| Crystal | Symmetry | Theory | Remark | Enthalpy of mixing ΔH_mix from the Cm end members ICl and BrCl [meV per atom] |
|---|---|---|---|---|
| IBrCl2 | Cm | rVV10 | doubtful: the cell and its end members may not have kept one structure | 1.690 |